Calculated properties

According to r²SCAN, Ba<sub>2</sub>Cd<sub>3</sub>O<sub>5</sub> (barium cadmium oxide) (Immm) has an enthalpy of formation of -1.8 eV/atom.
At the r²SCAN level, Sc5Ru3 (P63/mcm) shows a shear modulus of 39 GPa and a modulus of elasticity of 105 GPa.
At the HSE level, Ba<sub>2</sub>PN<sub>3</sub> (Cmcm) shows a calculated band gap of 2.6 eV.
According to HSE, Sr<sub>2</sub>AgTcO<sub>6</sub> (strontium silver technetium oxide) (P2<sub>1</sub>/c) has a calculated band gap of 1.4 eV.
At the r²SCAN level, Hf<sub>4</sub>Ta<sub>4</sub>Si<sub>9</sub>As<sub>3</sub>SeS<sub>3</sub> (P4mm) shows a mean surface energy of the equilibrium morphology of 0.59 J m⁻², a Wulff area fraction of the main facet family of 75 %, a flatness of the Wulff polyhedron of 6.24, an elongation of the Wulff shape of 1, an ECS sphericity of 0.56 and a formation energy E<sub>f</sub> of 5 nm NPs of -0.721 eV/atom.
At the r²SCAN level, La<sub>2</sub>Pd intermetallic (Pnma) shows a bulk modulus K of 44 GPa.
According to r²SCAN, ordered BaSc<sub>2</sub>OsSn<sub>0.5</sub>Ge<sub>0.5</sub> (P4/nmm) has an enthalpy of formation of -0.6 eV/atom.
According to r²SCAN, the (211) surface of TaRu<sub>4</sub>Al<sub>3</sub> intermetallic (Im-3m) has a surface formation energy of 2.9 J m⁻².